First-principles data

According to DFT-PBEsol, a neutral O vacancy (next to 3 Al) in In2GaAlO6 in P-6m2 (30-atom cell, from the pure elements) has a formation energy E_f of 6.15 eV.

At the DFT-PBEsol level, the (001) surface of rock-salt ScSe in Fm-3m (10.8 Å film) shows a work function Φ of 3.30 eV.